Computed values

| Compound | Space group | Method | Formation energy [eV per atom] |
|---|---|---|---|
| Ni2IrPd | R-3m | DFT (r2SCAN) | 0.04 |
| ZrNa$_{2}$Sb$_{2}$Se$_{6}$ | C2/m | r2SCAN+rVV10 | -0.96 |
| SrCeP2 | R-3m | r2SCAN+rVV10 | -1.50 |
| double perovskite Cs2AgAsCl6 | Fm-3m | r2SCAN+rVV10 | -1.50 |
| CsFSI | P2$_{1}$/c | DFT (r2SCAN) | -1.50 |
| PtSr$_{2}$As$_{2}$ | C2/m | r2SCAN+rVV10 | -1.17 |
| Ga$_{12}$PtSc$_{4}$ | Im$\bar{3}$m | DFT (r2SCAN) | -0.58 |
| FeHfMgSc | P4mm | DFT (r2SCAN) | -0.03 |
| In$_{4}$IrEu | Pmma | DFT (r2SCAN) | -0.50 |
| PmOCl | P4/nmm | DFT (r2SCAN) | -3.41 |
| Au$_{3}$Pd$_{2}$Y | Imm2 | DFT (r2SCAN) | -0.63 |
| AgCa$_{2}$Sb | Fm$\bar{3}$m | r2SCAN+rVV10 | -0.76 |
| Cu$_{9}$Mg$_{2}$Ca | P6$_{3}$/mmc | DFT (r2SCAN) | -0.12 |
| Na2TlNbSe4 | Fmm2 | r2SCAN+rVV10 | -0.98 |
| IrCo$_{2}$Hf$_{3}$ | Cmmm | DFT (r2SCAN) | -0.64 |
| Al$_{6}$PdNi$_{5}$ | Cmmm | DFT (r2SCAN) | -0.69 |